Simulation summary

* orthorhombic SrPd₂P₂ in Fmmm: WC computed bandgap 0.00 eV; vs experiment: SrPd2P2 (ThCr2Si2 type, I4/mmm): band gap = 0 eV (a metal, no gap)
* epsilon-titanium dihydride: DFT-r2SCAN (remark: doubtful) Fermi velocity averaged over the Fermi surface 2.695 10⁵ m/s
* Hf₂CSn MAX phase: DFT-PBEsol phonon-limited in-plane resistivity ρ_ab at 300 K 12.65 uOhm cm, phonon resistivity ρ_ph parallel to c at T = 300 K 24.78 uOhm cm, electron-phonon coupling constant λ 0.397, mean free path l_e of conduction electrons at 300 K 10.19 nm
* LaNi2B2C in I4/mmm: DFT-PBEsol phonon-limited in-plane resistivity ρ_ab at 300 K 12.75 uOhm cm, phonon resistivity ρ_ph parallel to c at T = 300 K 21.66 uOhm cm, electron-phonon coupling constant λ 0.290, mean free path l_e of conduction electrons at 300 K 8.797 nm